Computed values

PBEsol + Kubo-Greenwood predicts that In randomly substituted for Ru in hexagonal Ru (space group P6<sub>3</sub>/mmc) (12.0 per 100 lattice sites, atoms at rest, averaged over directions) has a residual resistivity ρ<sub>0</sub> of 78.1 micro-ohm cm and a ratio of residual resistivity ρ<sub>0</sub> to defect content of 6.5 μΩ cm per % of sites. r²SCAN-D4//ωB97X-D3(BJ) gives the reactant complex of the gas-phase protolysis Ta(CH3)3Cl2 + N2H4 → Ta(NH2NH)(CH3)3Cl + HCl (singlet) (remark: not checked against measurements) an enthalpy change from the free reactants at 298 K of -52.9 kJ mol⁻¹. r²SCAN+rVV10 gives one CO molecule in GeS<sub>2</sub> in non-crystalline form (at one cell's lowest site, centred 3.04 Å from the nearest atom of the undisturbed glass, closest contact O to S 3.13 Å, at rest) (remark: a learned potential made the glass) a guest harm. vib. freq. (highest, glass fixed) of 2160 cm^-1, a guest harm. vib. freq. (2nd highest, glass fixed) of 160 cm^-1, a 3rd highest harmonic vibrational wavenumber of the guest in the rigid glass of 130 cm^-1, a rigid-host harmonic frequency ω of guest mode 4 (in descending order of frequency) of 110 cm^-1, a rigid-host harmonic frequency ω of guest mode 5 (in descending order of frequency) of 80 cm^-1 and a rigid-host harmonic frequency ω of guest mode 6 (in descending order of frequency) of 70 cm^-1. ωB97X-D3(BJ) predicts that the SiHI<sub>2</sub>NH<sub>2</sub> + NH<sub>3</sub> → SiI<sub>2</sub>(NH<sub>2</sub>)<sub>2</sub> + H<sub>2</sub> protolysis transition state in the gas phase (singlet path) has a H–H bond-forming distance of 1.08 angstrom and a MBO(H–H) for the bond being formed of 0.43. r²SCAN + T-matrix and Boltzmann transport predicts that Rh on In's site in ZnInGaO4 (space group R3m) (ordered model, neutral, averaged over directions) (remark: this method missed its lab check; the real, disordered material conducts heat much less well) has a defect concentration at which κ<sub>latt</sub>(300 K) is 10% below its defect-free value of 2.6e+20 per cm³. r2SCAN gives phosphorus at the coincidence-lattice interface between the (111) face of Ir and the (001) face of TiN (one solute atom per 1.02 nm², matched at 16:11 surface cells, rotated by 4.3°, TiN strained by 3.6% and 0.3%) (remark: not checked against measurements; an idealized interface, with no sites tried inside the TiN) a free-surface segregation energy of a substitutional solute in iridium, segregated to the Ir fracture surface (negative if bound) of -3.59 eV. r²SCAN+rVV10 predicts that polar Pca2₁ ZrO<sub>2</sub> containing Er on 6.25% of cation sites together with compensating O-site vacancies on 1.56% of O sites ((001) film at 0% biaxial strain, one quasi-random Zr30Er2O63 cell, uniform polarization reversal with the polar and spacer layers swapping roles) (remark: 4f levels left out) has a V‡ per cation site of 34.25 Å^3 and a calculated E<sub>gap</sub> (at the transition state) of 4.04 eV. HSE06 gives an O vacancy with added H near the Al<sub>2</sub>O<sub>3</sub>/In-terminated InAs(001) interface (0.4 Å into the amorphous Al2O3 from interface 1, the upper cation-terminated (001) face of InAs against Al2O3) (remark: one site in one model) a net magnetic moment (spin only) in charge state +1 of 0.00 μB, a H–Al bond length, the shortest bond of the H atom, in charge state +1 of 1.860 angstrom and a q<sub>IAO</sub>(H), charge state +1 of -0.23 e. r²SCAN ΔSCF on r²SCAN+rVV10 geometries predicts that a surface Cu atom (bonded to 9 Cu, and to Si of the adsorbate; 0.1 Å below the adsorbate-free surface's top heavy atom; one of 2 alike) beside the adsorbed product of the step SiH2* → SiH* + H* (earlier: SiH4 dissociates at its bond to H, then the fragment gives H to the face) on clean (111) surface of copper (coverage 1.14 per nm²) (remark: its lab check passed, but had no case like this; the product may have lower forms) has a BE(Cu 2p3/2) relative to the Fermi edge with single-line experimental calibration of 933.09 eV, a ΔBE(Cu 2p3/2) vs. the substrate peak of 0.28 eV, an initial-state component of the Cu 2p3/2 binding energy shift with respect to the substrate line of 0.42 eV and a Cu 2p3/2 final-state shift vs. the substrate line of -0.14 eV. RPBE//rev-vdW-DF2 gives Sc(acac)3 adsorbed on Al/Sc-terminated Al3Sc(111) precovered with 2.5 CH3CH(CH2)CH3 per nm² (2.03 nm² cell, acac: acetylacetonate) (remark: a rough estimate, and no saddle) an E<sub>barrier</sub> for adlayer penetration, from the gas phase of 0.68 eV. rev-vdW-DF2 gives the surface reaction SiH<sub>3</sub>CH<sub>3</sub>* → SiH<sub>2</sub>CH<sub>3</sub>* + H* on the silicon-terminated (111) face of C54-phase TiSi<sub>2</sub> at an initial C<sub>6</sub>H<sub>6</sub> coverage of 1.7 per nm² (1.82 nm² cell) (remark: not checked against measurements; an adsorbed state may be short-lived) a ΔE of reaction with adsorbates at infinite separation of -0.33 eV. PBEsol on r²SCAN+rVV10 geometries predicts that a vacuum-separated Hf<sub>0.5</sub>Zr<sub>0.5</sub>O<sub>2</sub> (111) slab containing 6 cation layers and constructed from the monoclinic structure (space group P21/c) (Hf and Zr in alternate planes, bare, doped with 1 Ti for Hf per 49 Å² cell, dopants in the middle layers) (remark: not checked against measurements) has a dopant formation energy with rutile TiO<sub>2</sub> as source and monoclinic HfO<sub>2</sub> as sink of 0.263 eV per Ti and a size of the change in the vacuum-level discontinuity caused by doping of 0.20 eV. binary-encounter-Bethe (BEB) theory on G0W0 levels//ωB97X-D3(BJ) predicts that gaseous MeNH2 (name: methylamine) (remark: this method missed its lab check) has a peak electron-impact total ionization cross section (TICS) of 6.03 Å². rev-vdW-DF2 gives the reaction iPr-amd* → CH3CH(CH3)NCCH3* + CH3CH(CH3)N* on Ni/Si-terminated NiSi(010) (axes b < a < c) (iPr-amd: N,N'-diisopropylacetamidinate) (remark: not checked against measurements) a ΔE of reaction with adsorbates at infinite separation of -0.78 eV. r2SCAN gives hexagonal Ti<sub>2</sub>AlN (space group P6<sub>3</sub>/mmc) (MAX-phase structure) a Bader charge of Al on the site beside 6 Ti and 6 Al of -0.80 e, a QTAIM atomic charge of Ti surrounded by 3 N of 1.33 e and a QTAIM atomic charge of N surrounded by 6 Ti of -1.87 e. harmonic transition-state theory on rev-vdW-DF2 gives the reaction CO* → C* + O* on Al/Cu-terminated θ-CuAl2(101) (remark: this method missed its lab check on barriers) a log10 of the rate constant of the forward reaction in s⁻¹ at 200 °C of 6.7, a log10 of the rate constant of the forward reaction in s⁻¹ at 300 °C of 7.7, a log10 of the rate constant of the forward reaction in s⁻¹ at 400 °C of 8.4 and a base-10 logarithm of the reactive sticking coefficient at 300 °C of -2.9. harmonic transition-state theory on optB88-vdW//rev-vdW-DF2 predicts that the reaction CH3NH* → CH2NH* + H* on Pt(111) (remark: the same calculation in rev-vdW-DF2 missed its lab check on barriers) has a log10 of the rate constant of the forward reaction in s⁻¹ at 200 °C of 7.8, a log10 of the rate constant of the forward reaction in s⁻¹ at 300 °C of 8.8, a log10 of the rate constant of the forward reaction in s⁻¹ at 400 °C of 9.4 and a log10 k<sub>b</sub> (s⁻¹ per site, unit coverages) at 300 °C of 7.1. r2SCAN predicts that the Mg–N complex (Mg<sub>In</sub>–N<sub>P</sub>) in cubic InP (space group F-43m) (charge -1, C3v symmetry, local vibrational mode: the 2nd highest of 4, 2-fold degenerate) has an isotopic shift in harmonic frequency on replacing the defect's ¹⁴N with ¹⁵N of -14.3 cm^-1. RPBE//rev-vdW-DF2 gives the reaction CH3OH* → CH3O* + H* on Mo(110) precovered with 1.7 C6H6 per nm² (1.75 nm² cell) (remark: the clean surface's cell may differ in width) a coverage-induced shift of the transition-state energy from its clean-surface value, both relative to the gas phase of 0.30 eV. ωB97M-V/SMD//B3LYP-D4 with 12 explicit outer waters gives the aqueous redox couple [WO<sub>2</sub>Cl(OH)<sub>2</sub>(H<sub>2</sub>O)]⁻/[WOCl(OH)<sub>3</sub>(H<sub>2</sub>O)]⁻, written as [WO<sub>2</sub>Cl(OH)<sub>2</sub>(H<sub>2</sub>O)]⁻ + H⁺ + e⁻ ⇌ [WOCl(OH)<sub>3</sub>(H<sub>2</sub>O)]⁻ (remark: the method's mean absolute error on like measurements is 0.19 V) a standard electrode potential vs SHE of -0.33 V. r²SCAN ΔSCF on HSE06 geometries predicts that an O atom (bonded to 3 Al at 1.73 to 1.87 Å; 2.7 Å from the defect's centre; 5.7 Å into the amorphous Al2O3 from the interface) at an O vacancy (charge 0; 4.2 Å into the amorphous Al2O3 from the interface) in a stack of a-ZrO<sub>2</sub>/a-Al<sub>2</sub>O<sub>3</sub> stack (remark: atoms' shifts narrowly missed their lab check; one small model of the interface) has an O 1s core-level shift relative to the same atom in the defect-free structure of -0.39 eV. r²SCAN on HSE06 geometries gives Os substituting for Ga in wurtzite GaN (space group P6<sub>3</sub>mc) (charge +3, spin 1, about C3v symmetry, nucleus: N with 1 Os at 1.88 Å and 3 Ga at 2.08 Å, 1.88 Å from the atom with the most spin) (remark: in a test radical the isotropic part was over 25% off the all-electron value) a ¹⁴N Fermi contact hyperfine constant of 4.66 MHz and a ¹⁴N dipolar HFCC A<sub>dip</sub> (A∥ = A<sub>iso</sub> + 2A_dip) of -2.36 MHz. RPBE gives vacancy-trapped iodine in cubic Ni (space group Fm-3m) (ferromagnetic, I next to 12 Ni) a d<sub>min</sub>(I-Ni) of 2.61 angstrom and an off-centre distance of iodine from the closest ideal nickel site (vacated) of 0.00 angstrom. LC-ωPBE-D3(BJ)/SMD//B3LYP-D4 gives Si-O bond cleavage in Si(C<sub>6</sub>H<sub>5</sub>)(OH)<sub>2</sub>-OSiH<sub>3</sub> by HF<sub>2</sub>⁻ in water (cluster model of a low-k film or silane monolayer) (3 further explicit waters, etchant at 1 mol/L, associative path) (remark: this method missed its lab check; the change with temperature is unreliable) a common logarithm of the transition-state theory (TST) rate per bond per second in 1 molar etchant at 80 °C of 3.9.